## Ta6RhAu (Pm-3)
r2SCAN results
shear modulus μ: 104 GPa
E-modulus: 271 GPa

## tetragonal LaOsSi3 (No. 107)
r2SCAN, for the best-conducting or the mean polarisation results
remark: above a zero of ε1 at 0.77 eV that is too damped to count
lowest plasmon energy ħω_p (highest-conductivity or averaged polarization): 15.95 eV

## cubic AcMg (No. 221)
r2SCAN results
bulk modulus B_0: 31 GPa

## tetragonal S4SiZn2 (No. 82), temperature: 300
r2SCAN results
lattice thermal conductivity along the c axis at 300 K (BTE, r2SCAN): 10.58 W/(m K)

## scheelite-type AsO4Y (No. 88)
r2SCAN+rVV10 results
density: 5.46 g/cm³
signed distance to the hull of all other phases (positive above): -208 meV/atom
E_coh: 5.82 eV/atom
experiment: AsO4Y (chernovite, I41/amd): density 4.866 g/cm³ (single crystal, calculated from X-ray cell)

## Ca2GaSn (Amm2)
r2SCAN results
density: 3.94 g/cm³
signed distance to the hull of all other phases (positive above): 17 meV/atom
E_coh: 3.25 eV/atom
total DOS at the Fermi energy: 0.27 per eV per atom

## orthorhombic Na3O4V (No. 31)
r2SCAN+rVV10 results
calculated smallest direct gap: 4.54 eV

## antifluorite K2O (Fm-3m)
r2SCAN results
magnetic moment per atom: 0.00 μB/atom

## MgAl6O10 (Cm)
r2SCAN results
shear modulus μ: 112 GPa
E-modulus: 286 GPa

## monoclinic IrPr2Zn (No. 11)
r2SCAN results
bulk modulus B_0: 73 GPa

## tetragonal Cd4F6O (No. 137)
a fit to the RPA's screening (on r2SCAN's bands) results
inverse screening radius: 1.41 Å⁻¹

## MgPd2Si (Cmcm)
r2SCAN+rVV10 results
shear modulus μ: 52 GPa
E-modulus: 138 GPa

## orthorhombic Ba2Pd (No. 62)
r2SCAN+rVV10, from the Fermi surface results
mean plasma energy ħω_p: 2.15 eV

## cubic Al2Se4Zn (No. 227), temperature: 300, mass of: Zn, mass: 161.0
Boltzmann equation in r2SCAN, with Zn's mass set to 161 results
average lattice thermal conductivity at 300 K (BTE, r2SCAN) with the atomic mass of one element changed: 6.11 W/(m K)
maximum directional κ_L at 300 K from the r2SCAN phonon Boltzmann transport equation with one element's mass modified: 6.11 W/(m K)
minimum over directions of the lattice thermal conductivity κ_l at 300 K from r2SCAN Boltzmann transport with mass substitution on one element: 6.11 W/(m K)
κ_lat anisotropy ratio (max/min) at 300 K from the r2SCAN phonon BTE with mass substitution on a single element: 1.00
κ_lat (avg., isotopically pure, 300 K, r2SCAN-BTE, mass of one element modified): 6.25 W/(m K)
mean relative phonon linewidth at 300 K (BTE, r2SCAN, one element's mass changed): 1.78 %

## rhombohedral NOZr3 (No. 148)
r2SCAN results
density: 6.99 g/cm³
signed distance to the hull of all other phases (positive above): 38 meV/atom
E_coh: 6.89 eV/atom
total DOS at the Fermi energy: 0.50 per eV per atom

## NiAs-type MnSb (No. 194)
r2SCAN results
shear modulus μ: 35 GPa
E-modulus: 86 GPa

## BaSb8 (P-1), (011) surface
r2SCAN results
surface energy γ: 0.35 J/m^2

## orthorhombic GaRhY (No. 62)
r2SCAN results
density: 7.68 g/cm³
signed distance to the hull of all other phases (positive above): -44 meV/atom
E_coh: 5.07 eV/atom
total DOS at the Fermi energy: 0.56 per eV per atom

## cubic C4HfZr3 (No. 221)
Eliashberg theory (on r2SCAN's linear response, with PBEsol's spin-orbit correction) results
Sommerfeld coefficient γ (r2SCAN, SOC-corrected where applicable): 2.25 mJ/(mol K²)
T_c (anisotropic Eliashberg, r2SCAN, any SOC correction included): 0.0 K
total EPC strength: 0.17
isotropic Eliashberg T_c (r2SCAN, SOC-corrected where applicable): 0.0 K
λ⟨ω²⟩ (r2SCAN, with any SOC correction): 437 meV²
logarithmically averaged phonon energy ħω_log: 41.1 meV

## PtTl2 (I4/mcm)
r2SCAN results
magnetic moment per atom: 0.00 μB/atom

## 2H-Te2W
G0W0 from r2SCAN (with r2SCAN's spin-orbit coupling added) results
calculated direct bandgap E_g,dir (G0W0 with SOC): 1.08 eV
calculated E_g,dir − E_g (G0W0+SOC): 0.04 eV

## monoclinic K6O7Ti2 (No. 14)
HSE06 results
calculated smallest direct gap: 4.96 eV
density: 2.53 g/cm³
signed distance to the hull of all other phases (positive above): -8 meV/atom

## hexagonal Co3Nb2V (0001) (No. 194)
r2SCAN results
surface energy γ: 2.76 J/m^2

## orthorhombic Al3O7PrSr (0 2 1) (No. 35)
r2SCAN results
remark: may be polar
surface energy γ: 1.56 J/m^2